First-principles data

We ran r2SCAN meta-GGA on La2PtAu3Zn4 (P-4m2) and found that its density is 10.8 g cm⁻³.
We ran r2SCAN meta-GGA on Rb<sub>2</sub>RhF<sub>8</sub> (C2/m) and found that its Rh–F nearest-neighbor distance is 1.83 Å, its shortest F–F distance is 1.98 Å and its Rb–F nearest-neighbor distance is 2.74 Å.
When C16H32N6NiO14 (P-1) is calculated with r2SCAN+rVV10, the energy above the convex hull is 151 meV per atom, the atomisation energy per atom is 4.50 eV atom⁻¹ and the density is 1.68 g cm⁻³.
We ran r2SCAN meta-GGA on Y<sub>2</sub>Ti<sub>2</sub>O<sub>5</sub>Se<sub>2</sub> (I4/mmm) and found that its CBM effective mass is 0.92 mₑ.
We ran r2SCAN meta-GGA on YNbSn (P4/nmm) and found that its dip position in the reflection spectrum is 620 nm and its reflectance at the dip minimum is 48 %.
We ran r2SCAN meta-GGA on LuTc<sub>2</sub> Laves phase and found that its Lu-5d N(E<sub>F</sub>) per eV per Lu atom is 0.47, its Lu-4f N(E<sub>F</sub>) per eV per Lu atom is 0.012 and its Tc-4d N(E<sub>F</sub>) per eV per Tc atom is 1.25.
When CsCuPaTe<sub>4</sub> (P2<sub>1</sub>/m) is calculated with r2SCAN+rVV10, the density of states at the Fermi level is 0.17 per eV per atom.
We ran r2SCAN meta-GGA on BaIn<sub>2</sub>Sn<sub>6</sub> (Immm) and found that its cell volume per atom is 32 Å³ per atom.
When Na3NdBi2S6 (C2/m) is calculated with r2SCAN meta-GGA, the conduction-band effective mass along b is 0.48 mₑ, the electron effective mass along the a axis is 0.48 mₑ and the electron effective mass perpendicular to the ab plane is 17 mₑ.
When YNi<sub>5</sub>P<sub>2</sub> (Immm) is calculated with r2SCAN meta-GGA, the free-carrier plasma energy without interband screening is 3.24 eV, the lowest of the three principal unscreened plasma energies is 2.98 eV, the lowest plasmon energy is 19.11 eV, the plasmonic FOM (−Re ε/Im ε) at 633 nm is 0.24, the solar absorptance α<sub>s</sub> (opaque) is 44 % and the light transmittance τ<sub>v</sub> of a 10 nm layer is 33 %.
When YAgIn<sub>6</sub> (Cmmm) is calculated with r2SCAN meta-GGA, the cell volume per atom is 25 Å³ per atom.
When Mn2Pd8In (C2/m) is calculated with r2SCAN meta-GGA, the electron occupation of the 5p subshell per indium atom is 2.0 and the centroid of the occupied In 5p PDOS (E<sub>F</sub> = 0) is -3.67 eV.
When BaZn<sub>2</sub>Ga<sub>2</sub> (P4/nmm) is calculated with r2SCAN meta-GGA, the unscreened plasma frequency is 5.33 eV, the RMS Fermi velocity is 7.66 ×10⁵ m/s, the resistivity–mean free path product (ρλ) is 13.7 ×10⁻¹⁶ Ω m², the minimum plasma frequency is 4.58 eV, the maximum plasma frequency is 5.67 eV and the ρλ product along the best axis is 11.9 ×10⁻¹⁶ Ω m².
When Zr<sub>4</sub>TiIn<sub>3</sub> (I4/mmm) is calculated with r2SCAN meta-GGA, the cell volume per atom is 22 Å³ per atom.
When La<sub>2</sub>AlGe<sub>2</sub> (C2/c) is calculated with r2SCAN meta-GGA, the B<sub>0</sub> is 71 GPa.
We ran r2SCAN+rVV10 on PbTcO<sub>4</sub>Br (C2/m) and found that its CBM effective mass is 3.00 mₑ.